When Pt substituting for Fe in NbFeNiGa (space group I-4m2) (1 in 8) is calculated with LDA, the mean density of states in a window of roughly ±0.4 eV centred on EF is 0.762 states/eV per atom.
When a neutral Co-on-C antisite in La2CoCuC (space group P4/mmm) (30-atom cell) is calculated with r2SCAN, the mean density of states in a window of roughly ±0.4 eV centred on EF is 0.620 states/eV per atom.
We ran HSE06 on Cu4 Rh1 Ta1 (space group F-43m) and found that its mean density of states in a window of roughly ±0.4 eV centred on EF is 0.218 states/eV per atom.
When a neutral Fe vacancy (next to 4 Al and 10 Fe) in Fe7Al2 (space group P-3m1) (36-atom cell) is calculated with PBEsol, the mean density of states in a window of roughly ±0.4 eV centred on EF is 0.924 states/eV per atom, the degree of spin polarisation around EF is -10.60 %, the net spin magnetization integrated over the cell is 54.44 μB and the largest on-site spin moment is 2.369 μB.
When a neutral Rh-on-In antisite (RhIn) in In3 Rh1 Sc3 Sn2 (space group P31m) (27-atom host supercell) is calculated with LDA, the mean density of states in a window of roughly ±0.4 eV centred on EF is 0.458 states/eV per atom.
We ran r2SCAN on substitutional Tl on the In site (TlIn) (9-fold site) in In5 La3 Ni1 (space group P31m) (on 1 of 15 sublattice sites) and found that its mean density of states in a window of roughly ±0.4 eV centred on EF is 0.505 states/eV per atom.
We ran r2SCAN+rVV10 on a neutral Ga-on-Ag antisite (GaAg) in Ag1 Ga6 Sn1 (space group P4/mmm) (32-atom host supercell) (remark: doubtful) and found that its mean density of states in a window of roughly ±0.4 eV centred on EF is 0.345 states/eV per atom.
When a neutral Ag vacancy (12-fold site) in Ag4CuIn (space group P4/mmm) (24-atom cell) is calculated with r2SCAN+D3(BJ), the mean density of states in a window of roughly ±0.4 eV centred on EF is 0.295 states/eV per atom.
We ran HSE06 on substitutional Ru on the Ni site (RuNi) in B2 NiAl (space group Pm-3m) (on 1 of 16 sublattice sites) and found that its mean density of states in a window of roughly ±0.4 eV centred on EF is 0.295 states/eV per atom.
When a neutral Hf vacancy defect (VHf) (site 3 of 3) in C1 Hf3 N3 Zr3 (space group P1) (30-atom host supercell) is calculated with HSE12s, the mean density of states in a window of roughly ±0.4 eV centred on EF is 0.352 states/eV per atom.
We ran r2SCAN on Co1 Ni3 Rh12 (space group P4/mmm) and found that its mean density of states in a window of roughly ±0.4 eV centred on EF is 1.064 states/eV per atom, its degree of spin polarisation around EF is -21.94 % and its largest on-site spin moment is 2.244 μB.
We ran PBEsol on a neutral S vacancy defect (VS) (next to 4 In) in In4 Mg1 S8 Sn1 (space group R3m) (28-atom host supercell) (remark: doubtful: the average over energy may be far from the value at the Fermi level itself, and can even change the other way) and found that its mean density of states in a window of roughly ±0.4 eV centred on EF is 0.183 states/eV per atom.
We ran r2SCAN on Ni2Zr2Ge3 (space group P21/m) and found that its mean density of states in a window of roughly ±0.4 eV centred on EF is 0.447 states/eV per atom.
We ran LDA on Y3Cu4Si2 (space group C2/m) and found that its mean density of states in a window of roughly ±0.4 eV centred on EF is 0.508 states/eV per atom.
When Pd7 Sn1 Te8 (space group P2/m) (pair in the middle configuration) is calculated with HSEsol, the mean density of states in a window of roughly ±0.4 eV centred on EF is 0.442 states/eV per atom.
When substitutional Zr on the La site (Zr(La)) in La1 O3 V1 (space group R-3c) (on 1 of 6 sublattice sites) is calculated with r2SCAN (remark: not the ground state), the mean density of states in a window of roughly ±0.4 eV centred on EF is 0.275 states/eV per atom, the degree of spin polarisation around EF is 99.98 %, the net spin magnetization integrated over the cell is 13 μB and the largest on-site spin moment is 1.876 μB.
We ran HSE06 on a neutral N vacancy defect (VN) (site 2 of 3) in N5 Ti6 (space group C2/m) (33-atom host supercell) and found that its mean density of states in a window of roughly ±0.4 eV centred on EF is 0.350 states/eV per atom.
When Ba substituting for La (12-fold site) in La5Cu2Bi (space group I4/mcm) (1 in 20) is calculated with r2SCAN (remark: doubtful: the cells may differ in a second way, such as a distortion that only some of them made, so their differences needn't come from the stated change), the mean density of states in a window of roughly ±0.4 eV centred on EF is 1.047 states/eV per atom.
When a neutral Pd vacancy defect (VPd) (site 3 of 3) in Al1 Pd5 Pt2 (space group Pbam) (32-atom host supercell) is calculated with r2SCAN+SOC, the mean density of states in a window of roughly ±0.4 eV centred on EF is 0.954 states/eV per atom.
We ran HSE06 on Cu1 Hf4 P1 (space group P4/mcc) and found that its mean density of states in a window of roughly ±0.4 eV centred on EF is 0.646 states/eV per atom.
We ran PBEsol on Au3 Pd7 Zn2 (space group Fmmm) and found that its mean density of states in a window of roughly ±0.4 eV centred on EF is 0.722 states/eV per atom.
When ordered Hf0.375Zr0.375Ti0.25N (space group Cm) is calculated with PBEsol, the mean density of states in a window of roughly ±0.4 eV centred on EF is 0.359 states/eV per atom.
When substitutional Ta on the Zr site (TaZr) (13-fold site) in Co1 In2 Zr6 (space group P-62m) (on 1 of 18 sublattice sites) is calculated with optB88-vdW, the mean density of states in a window of roughly ±0.4 eV centred on EF is 1.139 states/eV per atom.
When substitutional Mo on the Nb site (MoNb) in Al1 Fe1 Mn1 Nb1 (space group F-43m) (on 1 of 8 sublattice sites) is calculated with PBEsol, the mean density of states in a window of roughly ±0.4 eV centred on EF is 0.916 states/eV per atom, the degree of spin polarisation around EF is -47.31 %, the net spin magnetization integrated over the cell is 6.621 μB and the largest on-site spin moment is 0.691 μB.